Calculated properties

We ran DFT (LDA) on Ti3WAu2 in P4/mmm and found that its density of states within about 0.2 eV of the Fermi level is 1.135 states/eV per atom.
When LaAuS2 in Pnnm is calculated with SevenNet-l3i5 (machine-learned potential) (remark: without LO-TO splitting), the highest zone-center phonon frequency is 336 cm⁻¹.
We ran PET-OMat-S (machine-learned potential) on CoCu2In2 in P3m1 and found that its volume is 16.6 Å³ per atom.
When Ba2CdH6 in Fm-3m is calculated with r2SCAN+D3(BJ) (remark: without LO-TO splitting), the highest zone-center phonon frequency is 1245 cm⁻¹.
We ran SevenNet-0 (machine-learned potential) on Ba3As3P3N8O6 in P1 and found that its bulk modulus is 67 GPa.
We ran DFT-r2SCAN on Ca3Cd2Cu2As4 in P-3m1 and found that its lowest optical phonon at the zone centre (negative if imaginary) is 48.89 cm⁻¹.
We ran PBEsol on HSE06 bands with spin–orbit coupling on AlBN2 in P3m1 and found that its electron mobility at 300 K (mean over directions) is 136.8 cm²/(V s), its electron mobility at 300 K (in the basal plane) is 97.64 cm²/(V s) and its electron mobility at 300 K (along c) is 215.2 cm²/(V s).
When ordered Mg0.6Zn0.4O in R-3m is calculated with PBEsol+U, the calculated smallest direct gap is 3.319 eV.